First-principles data

According to HSE06 on r2SCAN geometries, an In atom (neighbours O at 2.07, 2.09, 2.17, 2.18 and 2.28 Å; nearest metal Ga at 3.01 Å; 4.96 Å from the defect) at an O vacancy (charge +1; the missing O was bonded to 2 Ga and 1 Zn; nearest metals Ga at 1.7 Å, Ga at 1.9 Å, Zn at 2.3 Å, Ga at 3.6 Å and In at 3.8 Å) in amorphous InGaZnO4 of low density (4.75 g/cm³) (remark: not checked against measurements; a learned potential made the glass; this method's Ga and In couplings were 30 to 70% too small in two measured radicals; the isotropic part lacks core polarization; this form is never the stable one in HSE06) has a Fermi contact term for ¹¹⁵In of 116 MHz, a weakest principal hyperfine coupling to the indium-115 nucleus of 114 MHz, an intermediate-magnitude principal value of the ¹¹⁵In hyperfine tensor of 114 MHz and a ¹¹⁵In A-tensor principal value (largest by absolute value) of 120 MHz.